Computed values

trigonal Ca1 Mg5 P4 (P-3m1) by HSE06 -> calculated minimum direct band gap 2.788 eV
orthorhombic Cr1 Mo1 (Cmmm), (010)-oriented surface, 6.4 Å film by PBEsol+SOC (remark: doubtful) -> work function Φ 4.78 eV
orthorhombic Ba2 Cu3 Mg1 Sb4 (C222), copper-site lithium (4-fold site), 1 in 9 by PBEsol -> DOS within ~0.4 eV of EF 0.151 states/eV per atom
tetragonal Cu2 Pd1 Sc2 (I4/mmm), (101)-oriented surface, 9.6 Å film by r2SCAN -> work function Φ 3.35 eV
rhombohedral Ge4 S2 Se1 Te1 (R3m), (11-20)-oriented surface, 7.8 Å film by PET-OMat-S (machine-learned potential) -> specific surface energy 0.16 J m-2
Nb2VW9 (Immm) by PBEsol -> Hill shear modulus 130.4 GPa, modulus of elasticity (Hill average) 340.2 GPa, highest zone-center phonon frequency of the computed cell 274.6 cm^-1, mixing enthalpy with respect to Fm-3m VW₃ and Fm-3m NbW₃ 9.015 meV/atom, Poisson's ratio (Voigt–Reuss–Hill average) 0.304, longitudinal sound velocity vl (polycrystalline) 5.273 km/s
hexagonal Co3 Mo1 Ru3 W1 (P-6m2), ruthenium-site nickel, 1 in 9 by WC (remark: doubtful: it includes the strain energy of another functional's geometry) -> substitution energy -0.23 eV
monoclinic Mo3 Nb4 Ru7 (P2/m), molybdenum-site tungsten (8-fold site), 1 in 6 by r2SCAN+SOC -> DOS within ~0.4 eV of EF 0.614 states/eV per atom
wurtzite GaAs (P6₃mc), gallium-site boron, 1 in 18 by r2SCAN -> calculated largest energy gap near the Fermi level 0.918 eV, calculated ε(lowest unoccupied) − ε(highest occupied) 0.918 eV [experiment: undoped GaAs (zincblende, F-43m): band gap 1.43 eV]
cubic Rh3 Sn1 (Pm-3m), tin-site indium, 1 in 8 by r2SCAN -> cell length a 3.924 Å, average nearest-neighbor distance at the 12-coordinate dopant site 2.785 Å, relative variation of the volume per atom -0.007 %
V2Ru3Ir3 (P-6m2), neutral Ru vacancy, 24-atom cell, from the pure elements by PET-OMAD-S (machine-learned potential) -> E_form 2.47 eV
Ag1 B1 S2, (100)-oriented film, about 13 Å thick (on the ordered crystal's own axes), with O for the outermost S by HSE06 -> ionization potential (IP) 6.32 eV
triclinic Cd5 S2 Se2 Te1 (P1), neutral tellurium-on-selenium antisite (site 2 of 2), 30-atom cell, from the pure elements by r2SCAN+SOC (remark: doubtful: it includes the strain energy of another functional's geometry) -> E_form 0.53 eV
Al1 Ga3 In4 S6 Se2, 2D sheet by TPSS (remark: doubtful: it includes the strain energy of another functional's geometry) -> E_f -0.61 eV atom⁻¹
hexagonal Fe6 Ge6 Mg1 (P6/mmm), (10-11)-oriented surface, 7.5 Å film by PBEsol -> work function Φ 4.70 eV
orthorhombic Ag2 S1 (P2₁2₁2₁), (100)-oriented surface, 8.8 Å film by HISS (remark: doubtful: it includes the strain energy of another functional's geometry) -> specific surface energy 0.03 J m-2
hexagonal Li1 O2 Ta1 (P6₃/mmc) by SevenNet-0 (machine-learned potential) -> bulk modulus 163 GPa
monoclinic As1 Ga3 N1 Sb1 (Cm), (010)-oriented surface, 7.6 Å film by MGGAC -> conduction band minimum below the vacuum level 3.64 eV
hexagonal N2 Si1 Ti3 (P6₃/mmc), neutral missing titanium atom (3-fold site), 48-atom cell, from the pure elements by PBEsol -> E_form 3.28 eV
In2Se (C2/m), (001) surface, 12.2 Å film by r2SCAN -> conduction band minimum below the vacuum level 3.85 eV
Ti4WCo3 (P4/mmm), (110) surface, 10.7 Å film by r2SCAN -> mean nearest-neighbour distance 2.501 Å, z_max − z_min of the slab's atomic positions 8.769 Å, shortest interatomic distance d_min 2.346 Å
orthorhombic Mo2 Si8 V1 W1 (Cmm2), (010)-oriented surface, 7.8 Å film by PET-OMat-S (machine-learned potential) -> specific surface energy 2.16 J m-2
triclinic Ca3 Sr7 (P-1), (001)-oriented surface, 10.2 Å film by r2SCAN+D3(BJ) -> specific surface energy 0.54 J m-2
rhombohedral Al9 Ca2 La1 (R-3m), calcium-site hafnium, 1 in 8 by SevenNet-0 (machine-learned potential) -> substitution energy 0.25 eV